crystal; space group; theory; result
monoclinic lithium niobium oxide (LiNb₇O₁₂); No. 14; DFT (r2SCAN); splitting between the top valence band and the next same-spin band 0.00 eV
rhombohedral CaFeTi(PO₄)₃; No. 161; r²SCAN+U; splitting between the top valence band and the next same-spin band 0.02 eV
monoclinic bismuth copper platinum oxide (Bi₂CuPtO₆); No. 14; DFT (r2SCAN); splitting between the top valence band and the next same-spin band 0.01 eV
tetragonal rubidium copper trifluoride; No. 127; DFT (r2SCAN); splitting between the top valence band and the next same-spin band 0.00 eV
cubic lutetium ruthenium oxide (Lu₂Ru₂O₇); No. 227; DFT (r2SCAN); splitting between the top valence band and the next same-spin band 0.02 eV
monoclinic CoCl₂·2H₂O; No. 12; r²SCAN+U+rVV10; splitting between the top valence band and the next same-spin band 0.12 eV
CaBiCoO5; P21/c; r²SCAN+U; splitting between the top valence band and the next same-spin band 0.16 eV
tetragonal Sr₂Ti₂As₂OF₂; No. 139; DFT (r2SCAN); splitting between the top valence band and the next same-spin band 0.00 eV
orthorhombic rubidium cobalt telluride (Rb₂CoTe₂); No. 72; r²SCAN+rVV10; splitting between the top valence band and the next same-spin band 0.01 eV
trigonal Gd₂H₂I₃Br; No. 156; r²SCAN+rVV10; splitting between the top valence band and the next same-spin band 0.14 eV
monoclinic thallium silver plutonium telluride (Tl₂Ag₂PuTe₄); No. 12; r²SCAN+rVV10; splitting between the top valence band and the next same-spin band 0.03 eV
triclinic BiCuO(AsO₄); No. 2; DFT (r2SCAN); splitting between the top valence band and the next same-spin band 0.05 eV
cubic Cs₄MnGe₃Br₁₂; No. 229; r²SCAN+U+rVV10; splitting between the top valence band and the next same-spin band 0.49 eV
garnet-type Co₃Al₂Si₃O₁₂; -; r²SCAN+U; splitting between the top valence band and the next same-spin band 0.32 eV
cubic sodium thallium ruthenium fluoride (NaTl₂RuF₆); No. 225; DFT (r2SCAN); splitting between the top valence band and the next same-spin band 0.00 eV
Ho-211 (BaHo₂CuO₅); -; DFT (r2SCAN); splitting between the top valence band and the next same-spin band 0.00 eV
rhombohedral potassium chromium plutonium sulfide (K₄CrPu₃S₈); No. 166; r²SCAN+rVV10; "splitting between the top valence band and the next same-spin band 0.00 eV; energy separation between the spin-up and spin-down valence-band maxima 1.69 eV"
Tl2NiCl3F; Immm; r²SCAN+U; splitting between the top valence band and the next same-spin band 0.18 eV
orthorhombic copper gallium fluoride (CuGaF₅); No. 71; DFT (r2SCAN); splitting between the top valence band and the next same-spin band 0.57 eV
monoclinic Cu₃GeO₂(PO₄)₂; No. 11; DFT (r2SCAN); splitting between the top valence band and the next same-spin band 0.00 eV
orthorhombic strontium calcium vanadium oxide (SrCaV₂O₆); No. 26; r²SCAN+U; splitting between the top valence band and the next same-spin band 0.00 eV
monoclinic indium titanium bromide (In₄Ti₃Br₁₂); No. 8; r²SCAN+U+rVV10; splitting between the top valence band and the next same-spin band 0.02 eV
cubic barium yttrium americium oxide (Ba₂YAmO₆); No. 225; DFT (r2SCAN); splitting between the top valence band and the next same-spin band 0.08 eV
tetragonal LiEuPS₄; No. 142; DFT (r2SCAN); "splitting between the top valence band and the next same-spin band 0.00 eV; energy separation between the spin-up and spin-down valence-band maxima 2.67 eV"